Computed values

near-interfacial O_i defect in an a-HfO2/a-In3GaZn2O8 stack (0.3 Å into amorphous In3GaZn2O8 from interface 2, bonded to 1 Hf + 1 In + 1 O at charge 0 and to 2 Hf + 1 In at charge -2) was studied in r2SCAN (remark: one site in one model; a metastable level in HSE06; the glass itself may hold the carrier; not converged with the cell's size; its depth differs with its charge; the same calculation in HSE06 missed its lab check), where its -1/-2 trap level above the valence band edge of amorphous In3GaZn2O8 equals 0.64 eV.